Simulation summary

| crystal | space group | functional | result |
|---|---|---|---|
| CeCuOS | P4/nmm | r2SCAN | electron DOS effective mass 1.2 m0; CB effective density of states at 300 K 3.1e+19 cm^-3; separation between the lowest conduction band and the next one of the same spin 0.12 eV; energy offset to the CBM of the other spin channel 0.39 eV; effective hole mass 11 m0; valence-band density-of-states effective mass 9.7 m0 |
| nickel stannate | R-3, no. 148 | r²SCAN+U | electron DOS effective mass 0.28 m0; CB effective density of states at 300 K 3.7e+18 cm^-3; separation between the lowest conduction band and the next one of the same spin 1.87 eV; effective hole mass 6.4 m0; valence-band density-of-states effective mass 13 m0; hole effective density of states (Nv) at 300 K 1.2e+21 cm^-3 |
| NbSbO5 | C2/c, no. 15 | r2SCAN | electron DOS effective mass 1.2 m0; CB effective density of states at 300 K 3.2e+19 cm^-3; splitting between the lowest and second-lowest conduction bands 0.86 eV; effective hole mass 1.9 m0; valence-band density-of-states effective mass 2.0 m0; hole effective density of states (Nv) at 300 K 7.3e+19 cm^-3 |
| CaAg2V4O12 | P4/nbm, no. 125 | r2SCAN | electron DOS effective mass 7.7 m0; CB effective density of states at 300 K 5.3e+20 cm^-3; splitting between the lowest and second-lowest conduction bands 0.00 eV; effective hole mass 5.3 m0; valence-band density-of-states effective mass 4.0 m0; hole effective density of states (Nv) at 300 K 2e+20 cm^-3 |
| Ba4SnAs4 | P4_2/nmc, no. 137 | r²SCAN+rVV10 | electron DOS effective mass 1.2 m0; CB effective density of states at 300 K 3.2e+19 cm^-3; splitting between the lowest and second-lowest conduction bands 0.40 eV; effective hole mass 0.98 m0; valence-band density-of-states effective mass 2.0 m0; hole effective density of states (Nv) at 300 K 7e+19 cm^-3 |
| Cs3SbF6 | R3 | r2SCAN | electron DOS effective mass 6.0 m0; CB effective density of states at 300 K 3.7e+20 cm^-3; splitting between the lowest and second-lowest conduction bands 0.39 eV; effective hole mass 14 m0; valence-band density-of-states effective mass 11 m0; hole effective density of states (Nv) at 300 K 9e+20 cm^-3 |
| SmBiO2Br2 | P4mm, no. 99 | r²SCAN+rVV10 | electron DOS effective mass 0.29 m0; CB effective density of states at 300 K 4e+18 cm^-3; splitting between the lowest and second-lowest conduction bands 2.40 eV; effective hole mass 1.6 m0; valence-band density-of-states effective mass 4.8 m0; hole effective density of states (Nv) at 300 K 2.7e+20 cm^-3 |
| Cs3MnBr7 | P4/mbm, no. 127 | r²SCAN+U+rVV10 | electron DOS effective mass 4.3 m0; CB effective density of states at 300 K 2.2e+20 cm^-3; separation between the lowest conduction band and the next one of the same spin 0.00 eV; energy offset to the CBM of the other spin channel 2.26 eV; effective hole mass 4.0 m0; valence-band density-of-states effective mass 8.2 m0 |
| RbNpVO6 | C2 | r2SCAN | electron DOS effective mass 4.9 m0; CB effective density of states at 300 K 2.7e+20 cm^-3; separation between the lowest conduction band and the next one of the same spin 0.22 eV; energy offset to the CBM of the other spin channel 0.41 eV; valence-band density-of-states effective mass 27 m0; hole effective density of states (Nv) at 300 K 3.5e+21 cm^-3 |
| LaYCu2O4 | P-3m1, no. 164 | r2SCAN | electron DOS effective mass 2.4 m0; CB effective density of states at 300 K 9.2e+19 cm^-3; splitting between the lowest and second-lowest conduction bands 0.42 eV; effective hole mass 4.1 m0; valence-band density-of-states effective mass 12 m0; hole effective density of states (Nv) at 300 K 1e+21 cm^-3 |
| NaCaVO4 | Cmcm, no. 63 | r2SCAN | electron DOS effective mass 2.6 m0; CB effective density of states at 300 K 1.1e+20 cm^-3; splitting between the lowest and second-lowest conduction bands 0.02 eV; effective hole mass 2.6 m0; valence-band density-of-states effective mass 6.1 m0; hole effective density of states (Nv) at 300 K 3.8e+20 cm^-3 |
| Mg2Cd2O3(OH)2 | P-3m1 | r²SCAN+rVV10 | electron DOS effective mass 0.39 m0; CB effective density of states at 300 K 6e+18 cm^-3; splitting between the lowest and second-lowest conduction bands 2.03 eV; effective hole mass 3.0 m0; valence-band density-of-states effective mass 5.8 m0; hole effective density of states (Nv) at 300 K 3.5e+20 cm^-3 |
| MgFe4(PO4)4 | P-1 | r²SCAN+U | electron DOS effective mass 27 m0; CB effective density of states at 300 K 3.5e+21 cm^-3; separation between the lowest conduction band and the next one of the same spin 0.10 eV; effective hole mass 26 m0; valence-band density-of-states effective mass 21 m0; hole effective density of states (Nv) at 300 K 2.4e+21 cm^-3 |
| C12H44Cl12In2N6O4 | P-1, no. 2 | r²SCAN+rVV10 | electron DOS effective mass 1.4 m0; CB effective density of states at 300 K 4.2e+19 cm^-3; splitting between the lowest and second-lowest conduction bands 0.12 eV; effective hole mass 17 m0; valence-band density-of-states effective mass 10 m0; hole effective density of states (Nv) at 300 K 8.2e+20 cm^-3 |
| Ba4ZrN4 | P-1 | r2SCAN | electron DOS effective mass 1.3 m0; CB effective density of states at 300 K 3.5e+19 cm^-3; splitting between the lowest and second-lowest conduction bands 0.30 eV; effective hole mass 1.4 m0; valence-band density-of-states effective mass 1.5 m0; hole effective density of states (Nv) at 300 K 4.5e+19 cm^-3 |
| PrLuSe3 | Cmcm, no. 63 | r²SCAN+rVV10 | electron DOS effective mass 0.58 m0; CB effective density of states at 300 K 1.1e+19 cm^-3; splitting between the lowest and second-lowest conduction bands 0.75 eV; effective hole mass 0.60 m0; valence-band density-of-states effective mass 0.69 m0; hole effective density of states (Nv) at 300 K 1.4e+19 cm^-3 |
| Sr2CaSe3 | P-3m1, no. 164 | r²SCAN+rVV10 | electron DOS effective mass 0.99 m0; CB effective density of states at 300 K 2.5e+19 cm^-3; splitting between the lowest and second-lowest conduction bands 1.59 eV; effective hole mass 0.81 m0; valence-band density-of-states effective mass 1.2 m0; hole effective density of states (Nv) at 300 K 3.4e+19 cm^-3 |
| Cs3Li2Br3Cl2 | I4/mmm | r²SCAN+rVV10 | electron DOS effective mass 0.40 m0; CB effective density of states at 300 K 6.3e+18 cm^-3; splitting between the lowest and second-lowest conduction bands 0.25 eV; effective hole mass 2.1 m0; valence-band density-of-states effective mass 9.0 m0; hole effective density of states (Nv) at 300 K 6.8e+20 cm^-3 |
| NaCoCl4 | P-1 | r²SCAN+U | electron DOS effective mass 8.2 m0; CB effective density of states at 300 K 5.9e+20 cm^-3; separation between the lowest conduction band and the next one of the same spin 0.00 eV; effective hole mass 8.5 m0; valence-band density-of-states effective mass 7.4 m0; hole effective density of states (Nv) at 300 K 5e+20 cm^-3 |
| MnRhVSe4 | P1, no. 1 | r2SCAN | electron DOS effective mass 1.6 m0; CB effective density of states at 300 K 4.9e+19 cm^-3; separation between the lowest conduction band and the next one of the same spin 0.11 eV; effective hole mass 2.1 m0; valence-band density-of-states effective mass 3.6 m0; hole effective density of states (Nv) at 300 K 1.7e+20 cm^-3 |
| FrMn(SeO4)2 | C2/m, no. 12 | r²SCAN+U | electron DOS effective mass 7.9 m0; CB effective density of states at 300 K 5.6e+20 cm^-3; separation between the lowest conduction band and the next one of the same spin 2.31 eV; effective hole mass 11 m0; valence-band density-of-states effective mass 13 m0; hole effective density of states (Nv) at 300 K 1.1e+21 cm^-3 |
| CrNb2O6 | C2/c | r²SCAN+U | electron DOS effective mass 3.7 m0; CB effective density of states at 300 K 1.8e+20 cm^-3; separation between the lowest conduction band and the next one of the same spin 0.01 eV; effective hole mass 43 m0; valence-band density-of-states effective mass 23 m0; hole effective density of states (Nv) at 300 K 2.8e+21 cm^-3 |
| SrCuF4 | I4_1/a, no. 88 | r2SCAN | electron DOS effective mass 22 m0; CB effective density of states at 300 K 2.7e+21 cm^-3; separation between the lowest conduction band and the next one of the same spin 3.03 eV; effective hole mass 42 m0; valence-band density-of-states effective mass 42 m0; hole effective density of states (Nv) at 300 K 6.9e+21 cm^-3 |
| Sb3O(PO4)3 | P2_1/m, no. 11 | r2SCAN | electron DOS effective mass 2.0 m0; CB effective density of states at 300 K 7.3e+19 cm^-3; splitting between the lowest and second-lowest conduction bands 0.77 eV; effective hole mass 2.4 m0; valence-band density-of-states effective mass 3.7 m0; hole effective density of states (Nv) at 300 K 1.8e+20 cm^-3 |
| Na2CaThSe4 | P2/m | r²SCAN+rVV10 | electron DOS effective mass 1.0 m0; CB effective density of states at 300 K 2.5e+19 cm^-3; splitting between the lowest and second-lowest conduction bands 0.86 eV; effective hole mass 1.7 m0; valence-band density-of-states effective mass 4.2 m0; hole effective density of states (Nv) at 300 K 2.1e+20 cm^-3 |
| C12H13N3O2S | P-1, no. 2 | r²SCAN+rVV10 | electron DOS effective mass 1.8 m0; CB effective density of states at 300 K 6.3e+19 cm^-3; splitting between the lowest and second-lowest conduction bands 0.11 eV; effective hole mass 4.0 m0; valence-band density-of-states effective mass 3.8 m0; hole effective density of states (Nv) at 300 K 1.9e+20 cm^-3 |
| YCu4Co3O12 | Im-3, no. 204 | r²SCAN+U | electron DOS effective mass 10 m0; CB effective density of states at 300 K 8.3e+20 cm^-3; separation between the lowest conduction band and the next one of the same spin 0.03 eV; effective hole mass 1.3 m0; valence-band density-of-states effective mass 3.3 m0; hole effective density of states (Nv) at 300 K 1.5e+20 cm^-3 |
| MnGa2Te3S | P1, no. 1 | r²SCAN+rVV10 | electron DOS effective mass 0.60 m0; CB effective density of states at 300 K 1.2e+19 cm^-3; separation between the lowest conduction band and the next one of the same spin 0.07 eV; effective hole mass 1.3 m0; valence-band density-of-states effective mass 3.3 m0; hole effective density of states (Nv) at 300 K 1.5e+20 cm^-3 |
| Ba2CuSn2F14 | C2/c | r2SCAN | electron DOS effective mass 10 m0; CB effective density of states at 300 K 8.4e+20 cm^-3; separation between the lowest conduction band and the next one of the same spin 0.00 eV; energy offset to the CBM of the other spin channel 1.82 eV; valence-band density-of-states effective mass 16 m0; hole effective density of states (Nv) at 300 K 1.6e+21 cm^-3 |
| Zn4MnTe4Se | I-4, no. 82 | r²SCAN+rVV10 | electron DOS effective mass 0.52 m0; CB effective density of states at 300 K 9.5e+18 cm^-3; separation between the lowest conduction band and the next one of the same spin 0.11 eV; effective hole mass 0.80 m0; valence-band density-of-states effective mass 1.8 m0; hole effective density of states (Nv) at 300 K 6e+19 cm^-3 |
| C13H20BNO2 | P-1, no. 2 | r²SCAN+rVV10 | electron DOS effective mass 7.1 m0; CB effective density of states at 300 K 4.8e+20 cm^-3; splitting between the lowest and second-lowest conduction bands 0.04 eV; effective hole mass 13 m0; valence-band density-of-states effective mass 11 m0; hole effective density of states (Nv) at 300 K 8.8e+20 cm^-3 |
| LiMoO2(PO4) | Pbcn, no. 60 | r2SCAN | electron DOS effective mass 4.6 m0; CB effective density of states at 300 K 2.4e+20 cm^-3; splitting between the lowest and second-lowest conduction bands 0.00 eV; effective hole mass 3.8 m0; valence-band density-of-states effective mass 4.5 m0; hole effective density of states (Nv) at 300 K 2.4e+20 cm^-3 |